Computed values

GdCuMnGe2 (space group I-4m2) by DFT (LDA) => calculated band gap E_g 0.0 eV